Computed values

| formula | system | method | remark | result |
|---|---|---|---|---|
| reaction Rh(cod)(Cp)* → Rh(cod)* + (Cp)* on Rh(211) | cod: 1,5-cyclooctadiene | RPBE//rev-vdW-DF2 | the reactant is unbound in this method, so this means little | activation energy from the adsorbed reactant 0.09 eV |
| H2O* dissociation to OH* + H* on O/Ru(10-15) with 13.3 O atoms/nm² | supercell area of 1.35 nm² | optB88-vdW//rev-vdW-DF2 | the same calculation in rev-vdW-DF2 missed its lab check on clean surfaces' barriers; the layer rearranges into a higher form than its reference, and a lower one may exist; the barrier may be too high, as the path starts above the reactants' lowest state; the search may have missed a lower arrangement of the layer | activation energy from the adsorbed reactant 1.91 eV; reverse activation energy relative to the separately adsorbed products 0.82 eV |
| Al(iPr-amd)(C2H5)* → Al(C2H5)* + iPr-amd* on Al/Ni-terminated NiAl(110) | iPr-amd: N,N'-diisopropylacetamidinate | optB88-vdW//rev-vdW-DF2 | the same calculation in rev-vdW-DF2 missed its lab check | activation energy from the adsorbed reactant 1.12 eV |
| reaction Zn(C2H5)(dmap)* → Zn(C2H5)* + dmap* on Cu(111) | dmap: 1-dimethylamino-2-propoxide | optB88-vdW//rev-vdW-DF2 | the same calculation in rev-vdW-DF2 missed its lab check; DFT didn't follow the whole path | activation energy from the adsorbed reactant 0.27 eV; ETS − E(gas-phase reactant) -1.41 eV |
| Mo(HF)(NH)F5_ads → Mo(NH)F5_ads + HF_ads on Mo2N(001) (β phase, Mo/N surface termination) | - | r2SCAN+rVV10//rev-vdW-DF2 | the same calculation in rev-vdW-DF2 missed its lab check; a bond is so stretched that an adsorbate may be little more than its pieces; may include the slab's own magnetism; only an estimate, as no saddle converged | activation energy from the adsorbed reactant 0.09 eV |
| loss of one H atom from adsorbed (CH3)3CNH to the surface, forming (CH3)3CN* and H*, on Si-terminated Mo3Si(110) | - | rev-vdW-DF2 | this method missed its lab check | activation energy from the adsorbed reactant 1.19 eV |
| H-transfer step from adsorbed CH2CCHCCH to the Mo(110) surface, CH2CCHCCH* → CHCCHCCH* + H* | - | optB88-vdW//rev-vdW-DF2 | the same calculation in rev-vdW-DF2 missed its lab check | activation energy from the adsorbed reactant 0.29 eV; ETS − E(gas-phase reactant) -5.40 eV |
| SiHF(a) → SiH(a) + F(a) on the (110) face of CsCl-prototype RuSi terminated by both Ru and Si | - | r2SCAN+rVV10//rev-vdW-DF2 | the same calculation in rev-vdW-DF2 missed its lab check; the saddle has no imaginary mode on a rigid slab | activation energy from the adsorbed reactant 0.80 eV |
| the reaction SiHF* → SiH* + F* on Si-terminated TaSi2(10-12) | - | rev-vdW-DF2 | this method missed its lab check; the surface itself rearranges | activation energy from the adsorbed reactant 0.65 eV |
| dissociation of adsorbed CH2NH into adsorbed CH2N and H on the Al/Co-terminated CoAl(110) surface | - | r2SCAN+rVV10//rev-vdW-DF2 | the same calculation in rev-vdW-DF2 missed its lab check; the slab's lower magnetic state isn't used | activation energy from the adsorbed reactant 0.76 eV; ETS − E(gas-phase reactant) -1.62 eV |
| the reaction CH2NH* → CH2N* + H* on Ni/Si-terminated NiSi(010) (axes b < a < c) | - | rev-vdW-DF2 | this method missed its lab check | activation energy from the adsorbed reactant 1.70 eV; ETS − E(gas-phase reactant) -0.78 eV |
| the reaction SiH4* → SiH3* + H* on Si-terminated TiSi(210) (axes b < c < a) | - | rev-vdW-DF2 | this method missed its lab check | activation energy from the adsorbed reactant 0.27 eV; ETS − E(gas-phase reactant) -0.86 eV |
| decomposition of adsorbed Al(N(CH3)2)I2 to adsorbed Al(N(CH3)2)I and an adsorbed iodine atom on the aluminum-terminated (110) surface of γ-TiAl | - | RPBE//rev-vdW-DF2 | - | activation energy from the adsorbed reactant 0.03 eV; ETS − E(gas-phase reactant) -1.31 eV |
| elementary step SiH2N(CH3)2* → N(CH3)2* + SiH2* on Si-terminated PtSi(011) (b < a < c setting) | - | r2SCAN+rVV10//rev-vdW-DF2 | the same calculation in rev-vdW-DF2 missed its lab check | activation energy from the adsorbed reactant 0.63 eV |
| HCOOH* dissociation to HCOO* + H* on F/Ir(111) with 11.6 F atoms/nm² | supercell area of 1.03 nm² | r2SCAN+rVV10//rev-vdW-DF2 | the same calculation in rev-vdW-DF2 missed its lab check on clean surfaces' barriers; the barrier may be too high, as the path starts above the reactants' lowest state | activation energy from the adsorbed reactant 1.03 eV; reverse activation energy relative to the separately adsorbed products 1.24 eV; coverage-induced shift of the transition-state energy from its clean-surface value, both relative to the gas phase -0.48 eV |
| reaction Ru(acac)(CO)* → Ru(CO)* + acac* on Al-terminated RuAl(100) | acac: acetylacetonate | optB88-vdW//rev-vdW-DF2 | the same calculation in rev-vdW-DF2 missed its lab check; the top lies below the separated reactants or products | activation energy from the adsorbed reactant 0.26 eV |